DFT results

We ran rev-vdW-DF2 on the bond scission of adsorbed CH3CH that gives CH3C* and H* on ruthenium (10-15) (remark: this method missed its lab check) and found that its activation energy from the adsorbed reactant is 0.25 eV.
When Ir(C2H4)(a) → Ir(a) + C2H4(a) on the (211) face of iridium is calculated with r2SCAN+rVV10//rev-vdW-DF2 (remark: the same calculation in rev-vdW-DF2 missed its lab check), the activation energy from the adsorbed reactant is 0.67 eV.
When CO(ads) → C(ads) + O(ads) on Mo(111) is calculated with r2SCAN+rVV10//rev-vdW-DF2 (remark: the same calculation in rev-vdW-DF2 missed its lab check), the activation energy from the adsorbed reactant is 0.66 eV and the transition-state energy relative to the gas-phase reactant is -1.53 eV.
When the reaction C2* → 2 C* on Si-terminated C49-TiSi2(021) (axes a < c < b) is calculated with optB88-vdW//rev-vdW-DF2 (remark: the same calculation in rev-vdW-DF2 missed its lab check), the activation energy from the adsorbed reactant is 0.83 eV.
We ran RPBE//rev-vdW-DF2 on the reaction C2H5* → CH3* + CH2* on Si-terminated hexagonal MoSi2(10-11) and found that its activation energy from the adsorbed reactant is 2.13 eV.
When the reaction RhCl(CO)2* → Rh(CO)2* + Cl* on Rh(111) precovered with 11.9 H per nm² (1.01 nm² cell) is calculated with rev-vdW-DF2 (remark: this method missed its lab check on clean surfaces' barriers), the activation energy from the adsorbed reactant is 0.33 eV, the transition-state energy relative to the gas-phase reactant is -2.45 eV and the transition-state destabilization relative to the clean surface, both energies referenced to the gas (positive = less stable) is 0.89 eV.
When the reaction SiH3SiHSiH3* → SiH3SiH* + SiH3* on Si-terminated MnP-type RhSi(011) (axes b < a < c) is calculated with r2SCAN+rVV10//rev-vdW-DF2 (remark: the same calculation in rev-vdW-DF2 missed its lab check; an adsorbate has partly split), the activation energy from the adsorbed reactant is 0.58 eV.
When the dissociation of adsorbed SiClI into adsorbed SiI and Cl on the Co/Si-terminated CoSi(100) surface is calculated with r2SCAN+rVV10//rev-vdW-DF2 (remark: the same calculation in rev-vdW-DF2 missed its lab check; the slab's lower magnetic state isn't used), the activation energy from the adsorbed reactant is 0.28 eV.
We ran rev-vdW-DF2 on the reaction SiClOC(CH3)(CHC(CH3)(O))* → SiOC(CH3)(CHC(CH3)(O))* + Cl* on Ni/Si-terminated NiSi(111) (remark: this method missed its lab check) and found that its activation energy from the adsorbed reactant is 0.69 eV.
When the reaction SiCl2OCH3* → CH3O* + SiCl2* on Si-terminated TaSi2(10-12) is calculated with r2SCAN+rVV10//rev-vdW-DF2 (remark: the same calculation in rev-vdW-DF2 missed its lab check), the activation energy from the adsorbed reactant is 0.49 eV.
When the reaction AlH(Cp)* → Al(Cp)* + H* on Al/Sc-terminated Al3Sc(111) is calculated with r2SCAN+rVV10//rev-vdW-DF2 (remark: the same calculation in rev-vdW-DF2 missed its lab check), the activation energy from the adsorbed reactant is 0.26 eV.
When the surface reaction Al(CH3)3F_ads → Al(CH3)2F_ads + CH3_ads on Al3Ta(110), Al termination is calculated with optB88-vdW//rev-vdW-DF2 (remark: the same calculation in rev-vdW-DF2 missed its lab check), the activation energy from the adsorbed reactant is 0.30 eV.
We ran r2SCAN+rVV10//rev-vdW-DF2 on the bond scission of adsorbed PF3 that gives PF2* and F* on cobalt (0001) (remark: the same calculation in rev-vdW-DF2 missed its lab check) and found that its activation energy from the adsorbed reactant is 1.09 eV and its transition-state energy relative to the gas-phase reactant is -0.68 eV.
When surface decomposition of CH2NH* to CH2N* + H* on the Al termination of Al3Ti(110) is calculated with r2SCAN+rVV10//rev-vdW-DF2 (remark: the same calculation in rev-vdW-DF2 missed its lab check), the activation energy from the adsorbed reactant is 0.81 eV and the transition-state energy relative to the gas-phase reactant is -0.86 eV.
We ran optB88-vdW//rev-vdW-DF2 on the bond scission of adsorbed CH3NCH2 that gives CH3NCH* and H* on tungsten (110) (remark: the same calculation in rev-vdW-DF2 missed its lab check) and found that its activation energy from the adsorbed reactant is 0.30 eV and its transition-state energy relative to the gas-phase reactant is -2.41 eV.
When the surface reaction SiClN(C(CH3)(NCH(CH3)2))(CH(CH3)2)(ads) → SiN(C(CH3)(NCH(CH3)2))(CH(CH3)2)(ads) + Cl(ads) on δ-Ni2Si(100) with Ni termination (lattice parameters b < a < c) is calculated with r2SCAN+rVV10//rev-vdW-DF2 (remark: the same calculation in rev-vdW-DF2 missed its lab check), the activation energy from the adsorbed reactant is 0.21 eV.
When the H-elimination step cyclo[CCCH2CHCHCHCHCH]* → cyclo[CCCH2CHCHCCHCH]* + H* on an IrAl(110) slab with Al/Ir termination is calculated with RPBE//rev-vdW-DF2, the activation energy from the adsorbed reactant is 1.46 eV.
When the reaction CH3N(CH3)CH2C(CH3)(O)O* → CH3N(CH2)CH2C(CH3)(O)O* + H* on Cu(111) is calculated with r2SCAN+rVV10//rev-vdW-DF2 (remark: the same calculation in rev-vdW-DF2 missed its lab check), the activation energy from the adsorbed reactant is 0.96 eV.
We ran r2SCAN+rVV10//rev-vdW-DF2 on the reaction Ni(cyclo[C(CHCH3)CHCHCHCH])* → Ni* + cyclo[C(CHCH3)CHCHCHCH]* on Al/Ni-terminated NiAl(110) precovered with 2.1 I per nm² (simulation cell of 0.94 nm² in the surface plane) (remark: the same calculation in rev-vdW-DF2 missed its lab check on clean surfaces' barriers; only an estimate, as no saddle converged) and found that its activation energy from the adsorbed reactant is 1.70 eV, its reverse Ea relative to isolated adsorbed products is 1.02 eV and its transition-state destabilization relative to the clean surface, both energies referenced to the gas (positive = less stable) is 0.20 eV.